Calculated properties

[HSE06+D3] AlS [P63/mmc]: net magnetic moment μ = 0.00 μ_B/atom
[hybrid DFT (HSE06)] Ra4ZrTi2SnO12 [R3m]: net magnetic moment μ = 0.00 μ_B/atom
[DFT (r2SCAN)] TaCrGe [P-62m]: net magnetic moment μ = 0.77 μ_B/atom
[hybrid DFT (HSE06)] ZrSnN2 [R3m]: net magnetic moment μ = 0.00 μ_B/atom
[DFT (r2SCAN)] ZnSnP2 [P-4m2]: net magnetic moment μ = 0.00 μ_B/atom
[DFT (r2SCAN)] LiRuPdSb [P4/nmm]: net magnetic moment μ = 0.00 μ_B/atom
[DFT (r2SCAN)] Na3Li(CN2)2 [R-3]: net magnetic moment μ = 0.00 μ_B/atom
[DFT (r2SCAN)] ScBO3 [Cmcm]: net magnetic moment μ = 0.00 μ_B/atom
[r2SCAN+U] Cu2O(SeO3) [P213]: net magnetic moment μ = 0.14 μ_B/atom [experiment: saturation moment per atom = 0.151 μB (single crystal, 5 K, magnetometry)]
[DFT (r2SCAN)] TiTaTc2 [Fm-3m]: net magnetic moment μ = 0.00 μ_B/atom
[vdW-DF-cx] RhSeBr [R3m]: net magnetic moment μ = 0.00 μ_B/atom
[DFT (PBEsol)] CaMo2C3 [P63/mmc]: net magnetic moment μ = 0.00 μ_B/atom